Calculated properties

wurtzite beryllium oxide, +3% uniaxial strain along [11-20] by MACE-MPA-0 (machine-learned potential) -> strain energy Es 6.144 meV per atom, axial stress under uniaxial loading (tensile positive) 9.075 GPa
HfNi3Si2Ge2 (space group Pm, monoclinic), at 3 GPa by DFT-PBE -> density of states within about 0.2 eV of the Fermi energy 0.465 states/eV per atom
AlLuO3 (space group P2_1/m, monoclinic) by MACE-MPA-0+D3(BJ) (machine-learned potential) -> ΔEf -3.4 eV/atom
Mg2Sm6Fe3Al (space group P6_3cm, hexagonal) by DFT-PBE -> volume 24 Å³/atom
Nb2SSe2Te (space group P3m1) by PBE+D3(BJ) -> density of states within about 0.2 eV of the Fermi energy 0.966 states/eV per atom
Sr2HfNbO6 (space group P4/mmm, tetragonal), +0.75% uniaxial strain along [001] by PET-OMat-S (machine-learned potential) -> volume 14 Å³/atom
WTi3Si4 (space group Pm, monoclinic), at 2.5 GPa by DFT-PBE -> unit-cell parameter a 4.939 angstrom, unit-cell edge length b 3.671 angstrom, cell parameter along the c axis 6.370 angstrom, mass per unit volume 6.323 g/cm³, mean nearest-neighbor separation 2.464 angstrom, shortest Ti nearest-neighbour distance 2.523 angstrom
NiAs-type CrTe (space group P63/mmc) by DFT (r2SCAN) -> total magnetic moment per atom 2.0 μB per atom [experiment: saturation moment per atom 1.2 μB (extrapolated to 0 K)]
Sn5Si7 (space group Cm, monoclinic) by DFT-PBEsol -> ΔEf 0.1 eV/atom
Ga2PSb (space group R3m, rhombohedral), -0.5% biaxial strain in the (0001) plane by DFT-PBE -> unit-cell parameter a 4.125 angstrom, cell parameter along the c axis 20.43 angstrom, mass per unit volume 4.833 g/cm³, mean nearest-neighbor separation 2.460 angstrom, shortest P nearest-neighbour distance 2.379 angstrom, distance from P to its farthest first-shell neighbor 2.487 angstrom
Mg2ZnO3 (space group P-3m1, trigonal), +3% uniaxial strain along [0001], other dimensions held by mBJ -> electron effective mass 0.40 m_e
InCrBr3 (space group P21/c), -1.5% biaxial strain in the (001) plane by hybrid DFT (HSE06) -> maximum atom-resolved spin moment 3.786 μB
GaSc3O6 (space group Cm) by DFT-PBEsol (remark: doubtful: it includes the strain energy of another functional's geometry) -> ΔEf -3.1 eV/atom
nickel (space group Im-3m, cubic) by DFT-PBE -> density of states within about 0.2 eV of the Fermi energy 1.689 states/eV per atom, Fermi-surface average of vF 2.625 10⁵ m/s, near-EF spin polarization -68.00 %, maximum atom-resolved spin moment 0.603 μB [experiment: Ni (fcc, Fm-3m): ordered moment 0.6 μB (for Ni, 0 K, neutron diffraction)]
1T-hafnium disulfide by r2SCAN+rVV10 -> volume 22 Å³/atom
lead bromide, 2D slab by DFT-PBEsol -> lowest zone-centre optic mode frequency (negative when imaginary) 66.77 cm-1
Au2PdSn (space group Fm-3m, cubic) by DFT-PBEsol -> volume 17 Å³/atom
NiAu4 (space group Im-3m, cubic) by PET-OMat-S (machine-learned potential) -> lowest zone-centre optic mode frequency (negative when imaginary) 29.04 cm-1
wurtzite gallium nitride, at 8 GPa by WC -> calculated bandgap 2.1 eV [experiment: GaN (wurtzite, P63mc) at ambient pressure: band gap 3.4 eV (at Γ)]
W2Mo2Se5Te3 (space group P3m1, trigonal) by r2SCAN+rVV10 -> calculated bandgap 0.3 eV
cubic lanthanum aluminate (space group Pm-3m, cubic), -2% uniaxial strain along [110] by DFT-PBEsol -> electron effective mass 0.50 m_e
PbBiSbTe4 (space group I-4m2, tetragonal), at 1 GPa by DFT-PBEsol -> volume 34 Å³/atom
PZT 50/50 (space group P4/mmm, tetragonal), at 1.5 GPa by DFT-PBEsol -> ΔV/V0 -0.832 %
Ca2Co2O5 (space group Pbam, orthorhombic) by DFT (LDA) -> density of states within about 0.4 eV of the Fermi energy 0.676 states/eV per atom, near-EF spin polarization -63.76 %, maximum atom-resolved spin moment 1.681 μB